compound, case, method, remark, result
cuprite (Cu2O), point defect Cr(i), DD-RSH-CAM, the guest may have taken a host atom's site; this charge state isn't settled, d_NN(Cr–O) at q = +2 1.91 Å; d_NN(Cr–O) at q = +1 1.92 Å
first transition state in the aqueous cleavage of the Si-O bond of SiF3-OSi(OH)3 (a cluster model of SiO2) by water (helped by F⁻), "3 further explicit waters, etchant at 1 mol/L, associative path; at this point: Si-O forms and 2 H transfers", ωB97M-V/SMD//B3LYP-D4, -, Si–O(leaving group) Wiberg bond index 0.79; IAO atomic charge at the Si centre 2.11 e; IAO charge on the leaving O -1.02 e; Wiberg bond index of the forming Si–O bond 0.12
interstitial C atom at the Σ9 (221)[1-10] symmetric tilt boundary of CsCl-structured RuAl, one impurity atom per 0.80 nm², PBEsol, not checked against measurements, "E_seg,min (bulk interstitial reference in RuAl, negative = bound) -0.97 eV"
(001) CuCl2, "reaction Cu(acac)* + Cl* + Hacac(g) → Cu(acac)2* + HCl(g) at a top Cu atom (originally bonded to 4 Cl), lateral cell area of 1.67 nm²", RPBE//r²SCAN+rVV10, "not checked against measurements; a lower magnetic state may exist; a state is an ion pair, not a neutral adsorbed molecule; a state may be metastable; an electron also moves, which the equation doesn't show; its electronic state is in doubt", reaction energy of the ligand's uptake 0.28 eV
a-GaZnO (Ga:Zn = 5:1), "H atom (neighbours Ga at 1.67 Å (which has 3 O), Ga at 1.88 Å (3 O); nearest O at 2.71 and 2.72 Å) at an O vacancy holding one H (charge 0; as H on metal; the missing O was bonded to 3 Ga; nearest metals Ga at 1.8 Å, Ga at 1.9 Å, Ga at 2.8 Å, Ga at 2.9 Å and Zn at 3.4 Å)", HSE06 on r²SCAN geometries, a learned potential made the glass; the structure isn't a minimum in HSE06; this form is never the stable one in HSE06, spin-up minus spin-down s-electron count in the atomic PAW sphere 0.021 electrons
gaseous GaCl(NEtMe), name: chloro(ethylmethylamido)gallium, binary-encounter-Bethe (BEB) theory on Hartree-Fock orbitals with an ωB97M-V threshold, not checked against measurements, electron-impact total ionization cross section (TICS) at 70 eV 16.0 Å²; electron-impact total ionization cross section (TICS) at 100 eV 15.6 Å²; electron-impact total ionization cross section (TICS) at 200 eV 12.5 Å²; electron-impact total ionization cross section (TICS) at 500 eV 7.52 Å²; electron-impact total ionization cross section (TICS) at 1000 eV 4.64 Å²
rock-salt TiN Σ17 (410)[001] symmetric tilt grain boundary, -, PBEsol, not checked against measurements, grain boundary energy per unit area 2.248 J m-2
melt-quenched amorphous InGaZnO4 (quench rate 3 K/ps), "Ga atom (neighbours O at 1.74, 1.76 and 1.78 Å; nearest metal Ga at 3.07 Å; 2.49 Å from the defect) at an O vacancy (charge +2; the missing O was bonded to 1 In, 1 Ga and 1 Zn; nearest metals Zn at 2.2 Å, Ga at 2.5 Å, In at 2.7 Å, Ga at 3.2 Å and In at 3.4 Å)", HSE06 on r²SCAN geometries, such values missed their lab check; a learned potential made the glass, ⁷¹Ga QCC (C_Q) 68.4 MHz; asymmetry η_Q of the quadrupole coupling tensor 0.22